Calculated properties

We ran rev-vdW-DF2//r2SCAN+rVV10 on the reaction Ga* + THF(g) → Ga(THF)* at a top Ga atom (originally bonded to 3 F and 2 O) on fluorinated β-Ga2O3(010), with 11.6 F per nm² (1.37 nm² cell) (remark: not checked against measurements; the surface is metastable, as it has a lower form) and found that its reaction energy of the ligand's uptake is -1.58 eV. When the reaction Sn* + F* + Hacac(g) → Sn(acac)* + HF(g) at a top Sn atom (originally bonded to 6 F) on (001) SnF4 surface (lateral cell area of 1.65 nm²) is calculated with rev-vdW-DF2//r2SCAN+rVV10 (remark: not checked against measurements), the reaction energy of the ligand's uptake is -0.54 eV. We ran HSE06-D3(BJ)//r2SCAN+rVV10 on the reaction Zn(Me2amd)* + F* + H(Me2amd)(g) → Zn(Me2amd)2* + HF(g) (Me2amd = N,N'-dimethylacetamidinate) at a top Zn atom (originally bonded to 5 F) on (110) ZnF2 surface (lateral cell area of 1.65 nm²) (remark: not checked against measurements; a state may be metastable) and found that its reaction energy of the ligand's uptake is 0.21 eV. When the reaction Hf* + F* + SiH4(g) → HfH* + SiH3F(g) at a top Hf atom (originally bonded to 6 F) on (100) HfF4 surface (lateral cell area of 1.52 nm²) is calculated with HSE06-D3(BJ)//r2SCAN+rVV10 (remark: not checked against measurements), the reaction energy of the ligand's uptake is 1.08 eV.